We ran r²SCAN on an interstitial C atom in β-Si₃N₄ (in the q = +4 charge state) and found that its Bader effective charge of an individual N atom at a distance of 1.3 Å from the defect center is -1.80 e, its average Bader charge of 2 N atoms 1.4 Å from the defect center is -1.87 e, its average Bader charge of 2 Si atoms 2.2 Å from the defect center is 3.05 e, its average Bader charge of 2 Si atoms 2.6 Å from the defect center is 3.06 e, its average Bader charge of 2 Si atoms 2.8 Å from the defect center is 3.07 e and its average Bader charge of 2 N atoms 2.8 Å from the defect center is -2.30 e.